Simulation summary

formula & space group & case & functional & remark & density of electronic states g(E) within roughly 0.2 eV on either side of the Fermi level [states/eV per atom] \\
\hline
TiMoSi2 & - & (100) film, about 8 Å thick (on the ordered crystal's own axes) & PBE & - & 0.741 \\
IrCuAl2 & P4/mmm & (110) surface, 8.4 Å film & PBEsol & - & 0.422 \\
InSbTe3 & R3m & sheet, 3 layers & PBEsol+D3(BJ) & doubtful & 0.148 \\
RhPt & P4/mmm & (110) surface, 9.6 Å film & PBE & - & 1.858 \\
tetragonal ZrCo2Si2 & I4/mmm, #139 & - & PW91 & - & 0.503 \\
C40 TaGe2 & - & (0001) surface plane, 9.0 Å slab & PBE & - & 0.830 \\
TaNbN2 & P-6m2 & (11-20) surface, 7.4 Å film & PBEsol & - & 0.478 \\
orthorhombic MoWTa & Fmm2, #42 & (110) surface plane, 6.6 Å slab & RPBE & - & 1.089 \\
tetragonal LaC2 & I4/mmm, #139 & (110) surface plane, 14.0 Å slab & PBE & - & 0.321 \\
tetragonal Ru2LaP2 & I4/mmm, #139 & (101) surface plane, 3.8 Å slab & LDA & - & 1.057 \\
TiSb2 & I4/mcm & (101) surface, 6.6 Å film & r2SCAN & - & 0.554 \\
orthorhombic ordered Hf0.5Ti0.5Si2 & Amm2, #38 & - & RPBE & - & 0.238 \\